DFT results

- Hf$_2$Pd$_2$Ge (P4/mbm, No. 127): DFT-r2SCAN mean interband ε2 from 800 to 2500 nm 35
- La3Rh2Ag2Si4 (Immm): DFT-r2SCAN mean interband ε2 from 800 to 2500 nm 26
- Mg$_2$CrTiN$_4$ (P2/m, No. 10): DFT-r2SCAN mean interband ε2 from 800 to 2500 nm 10
- Co$_3$Pt (I4/mmm, No. 139): DFT-r2SCAN mean interband ε2 from 800 to 2500 nm 45
- Ti$_2$IrTe$_6$ (C2/m, No. 12): r2SCAN+rVV10 mean interband ε2 from 800 to 2500 nm 12
- Ca$_2$CuSn$_2$ (C2/m, No. 12): DFT-r2SCAN mean interband ε2 from 800 to 2500 nm 11
- Au$_8$ZnGe$_2$ (C2/m, No. 12): DFT-r2SCAN mean interband ε2 from 800 to 2500 nm 65
- Sr$_2$PdZn$_4$Ge$_3$ (P$\bar{4}$m2, No. 115): DFT-r2SCAN mean interband ε2 from 800 to 2500 nm 20
- Hf$_2$ZrPt$_9$ (P4/mmm, No. 123): DFT-r2SCAN mean interband ε2 from 800 to 2500 nm 9.4
- Rh2PtInB (P4/mmm): DFT-r2SCAN mean interband ε2 from 800 to 2500 nm 32
- Nb$_2$Ni$_9$Zn (P4/mmm, No. 123): DFT-r2SCAN mean interband ε2 from 800 to 2500 nm 49
- ZrRu$_3$B$_2$ (P6/mmm, No. 191): DFT-r2SCAN mean interband ε2 from 800 to 2500 nm 28